At the ωB97X-D3(BJ) level, the gas-phase abstraction Rh(Me-amd)(CO)2 + OH → Rh(CH3NC(CH2)NCH3)(CO)2 + H2O (Me-amd: N,N'-dimethylacetamidinate) shows a net atomic charge of Rh in the first product by Hirshfeld partitioning of 0.22 e, a r(O–H) for the bond formed in the second product of 0.96 angstrom, a Mayer bond order between the newly bonded O and H atoms in the second product of 1.00 and a Hirshfeld charge on O in the second product of -0.33 e.